Calculated properties

At the r2SCAN level, NbSi (space group No. 198) shows a bulk modulus K of 182 GPa.